First-principles data

* TlCrF₃ (space group P4/mbm): HSE06 hybrid DFT computed direct gap Eg^dir 2.55 eV, computed E_gap with SO coupling 2.25 eV
* RbAgSeCl₆ (space group P312): HSE06 hybrid DFT computed direct gap Eg^dir 3.26 eV, computed E_gap with SO coupling 3.08 eV, computed smallest same-k valence-to-conduction gap with SOC 3.09 eV
* CsAgPtF₆ (space group P312): HSE06 hybrid DFT computed direct gap Eg^dir 4.37 eV, computed E_gap with SO coupling 4.33 eV, computed smallest same-k valence-to-conduction gap with SOC 4.35 eV
* Tl₄CrBr₇ (space group C2/m): HSE06 hybrid DFT computed direct gap Eg^dir 0.45 eV
* C16H20Cl2CuN8O6 (space group P-1): r2SCAN+rVV10 computed direct gap Eg^dir 1.43 eV
* Li₄Be₃(PO₄)₃Cl (space group P4̄3n): HSE06 hybrid DFT computed direct gap Eg^dir 8.17 eV, computed E_gap with SO coupling 8.16 eV
* CdV₂O₆ (cadmium metavanadate) (space group C2/m): HSE06 hybrid DFT computed direct gap Eg^dir 4.15 eV, computed E_gap with SO coupling 4.14 eV
* Tl₃Sc₃PaSe₈ (space group R3̄m): r2SCAN+rVV10 computed direct gap Eg^dir 0.52 eV, computed E_gap with SO coupling 0.29 eV
* CsRb2MnH6 (space group Fm-3m): HSE06 hybrid DFT computed direct gap Eg^dir 2.07 eV
* La₂FeInO₆ (space group P2₁/c): HSE06 hybrid DFT computed direct gap Eg^dir 3.51 eV
* Na₃ScNp₂Se₆ (space group C2/m): HSE06 hybrid DFT computed direct gap Eg^dir 1.70 eV
* AgSO₃F (silver fluorosulfate) (space group C2/m): HSE06 hybrid DFT computed direct gap Eg^dir 4.71 eV, computed E_gap with SO coupling 4.61 eV
* KAgHoCl₅ (space group C2/c): HSE06 hybrid DFT (remark: 4f levels left out) computed direct gap Eg^dir 5.03 eV
* SnGeOF₂ (space group C2/m): HSE06 hybrid DFT computed direct gap Eg^dir 3.87 eV, computed E_gap with SO coupling 3.70 eV, computed smallest same-k valence-to-conduction gap with SOC 3.85 eV
* YInPo₂ (space group R3̄m): HSE06 hybrid DFT computed direct gap Eg^dir 0.77 eV, computed E_gap with SO coupling 0.00 eV
* NiIn2S4 (space group Imma): HSE06 hybrid DFT computed direct gap Eg^dir 1.92 eV
* C7H10AgClN2O4 (space group P-1): HSE06 hybrid DFT computed direct gap Eg^dir 4.13 eV, computed E_gap with SO coupling 4.03 eV
* Ce3Si2S8I (space group C2/c): HSE06 hybrid DFT computed direct gap Eg^dir 3.54 eV [experiment: band gap 2.92 eV (monoclinic)]
* Sr2Cu2NpS5 (space group C2/m): HSE06 hybrid DFT computed direct gap Eg^dir 1.85 eV
* CsPaOsO₆ (space group Imma): HSE06 hybrid DFT computed direct gap Eg^dir 0.95 eV
* Na₃Sr₃Sb₂P (space group P6̄2m): HSE06 hybrid DFT computed direct gap Eg^dir 1.79 eV, computed E_gap with SO coupling 1.71 eV, computed smallest same-k valence-to-conduction gap with SOC 1.71 eV
* K₂Th₂S₅ (space group Cmce): HSE06 hybrid DFT computed direct gap Eg^dir 2.00 eV, computed E_gap with SO coupling 1.86 eV, computed smallest same-k valence-to-conduction gap with SOC 1.86 eV
* C₁₂H₁₄Cl₂N₂O₈ (space group P1̄): HSE06 hybrid DFT computed direct gap Eg^dir 4.74 eV, computed E_gap with SO coupling 4.73 eV
* Ba₄TeSeS₂ (space group P2/m): HSE06 hybrid DFT computed direct gap Eg^dir 2.53 eV, computed E_gap with SO coupling 2.35 eV, computed smallest same-k valence-to-conduction gap with SOC 2.35 eV